Computed values

Calculations on a vacancy of Si in 3C-SiC in F-43m (3C polytype, charge +1, spin 1/2, about C2v symmetry, nucleus: Si with 4 C at 1.85 to 1.90 Å, 1.85 Å from the atom with the most spin, mean of 6 alike) with PBEsol on HSE06 geometries (remark: a lower, rearranged state exists; the state is in doubt; may be spin-contaminated) yield a net spin on the atom (in its Voronoi cell) of 0.009 electrons.

With PBEsol on HSE06 geometries, we obtain for N on O's site next to N on O's site in monoclinic HfO2 in P21/c (charge +1, spin 1/2, on the O site with 3 Hf at a mean 2.08 Å and the O site with 3 Hf at a mean 2.08 Å, about C1 symmetry, nucleus: Hf with 6 O at 2.06 to 2.27 Å and 1 N at 2.20 Å, 3.01 Å from the atom with the most spin) a net spin on the atom (in its Voronoi cell) of 0.034 electrons.

Calculations on a substitutional arsenic impurity complexed with a substitutional zinc impurity in diamond cubic silicon (charge +1, spin 1, about C3v symmetry, nucleus: Si with 4 Si at 2.36 to 2.37 Å, 5.94 Å from the atom with the most spin, mean of 6 alike) with r²SCAN on HSE06 geometries (remark: the ground state is unsure; probably depends on the cell's size) yield a net spin on the atom (in its Voronoi cell) of 0.030 electrons.

Calculations on carbon incorporated on the silicon sublattice complexed with a hydrogen interstitial defect in zinc-blende Si$_{0.5}$Ge$_{0.5}$ in F-43m (an ordered alloy, charge 0, spin 1/2, about C3v symmetry, nucleus: Ge with 4 Si at 2.40 to 2.41 Å, 3.92 Å from the atom with the most spin, mean of 6 alike) with HSE06 yield a net spin on the atom (in its Voronoi cell) of 0.004 electrons, a net s spin on the atom (in its PAW sphere) of 0.001 electrons and a net p spin on the atom (in its PAW sphere) of 0.001 electrons.